Computed values

orthorhombic Ba5P4 (space group Cmce, orthorhombic), +1.5% biaxial strain in the (001) plane / PBEsol / energy difference ΔE with respect to the unstrained lattice 3.413 meV per atom / mean in-plane normal stress in the tension-positive convention 1.142 GPa
trigonal ordered Mg0.25Cd0.75S0.5Te0.5 (space group P3m1, trigonal) / HSE06 / calculated minimum direct band gap 1.001 eV / m_h* (harmonic average over directions) 0.348 m0
monoclinic ordered Zn0.5Hg0.5Te0.5Se0.5 (space group Cm, monoclinic) / HSE06 / calculated minimum direct band gap 0.659 eV / m_h* (harmonic average over directions) 0.148 m0
rhombohedral AlTe (space group R-3m, rhombohedral) / rev-vdW-DF2 / calculated minimum direct band gap 1.405 eV
rhombohedral KNaLiP (space group R3m, rhombohedral) / OFR2 / ΔE_f -0.43 eV atom⁻¹
Mg2BiAsP2 (space group P1) / TPSS (remark: doubtful: the cell and its end members may not have kept one structure) / enthalpy of mixing ΔH_mix from the C2 end members Mg2AsP3 and Mg2Bi3As 20.95 meV per atom
orthorhombic Ag3AsS4 (space group Pmn2_1, orthorhombic) / DD-RSH-CAM / calculated band-gap energy 2.02 eV
cubic TiAgCu4 (space group F-43m, cubic) / LDA / mean atomic volume 12.5 Å³/atom
cubic Ba2LuPO6 (space group Fm-3m, cubic), +1.6% biaxial strain in the (001) plane, other dimensions held / r²SCAN / mean NN distance 2.030 Å / minimum first-shell distance around Ba 2.848 Å / longest Ba–neighbour distance in the first coordination sphere 2.870 Å
V6RhPd (space group Pm-3) / SevenNet-0 (machine-learned potential) (remark: without LO-TO splitting) / top zone-centre optical mode 202 1/cm
orthorhombic Ru3Ir (space group Pmm2, orthorhombic), on the lattice of Ru3Ni / LDA / near-Fermi-level density of states (DOS, window half-width ≈ 0.2 eV) 0.690 states/eV per atom / mean magnitude of the group velocity on the Fermi surface 6.617 10⁵ m/s
trigonal In3Al3Sb2As4 (space group P3m1, trigonal), -1% biaxial strain in the (11-20) plane / HSE06 / lowest Γ-point phonon frequency excluding acoustic modes (imaginary reported as negative) 30.98 1/cm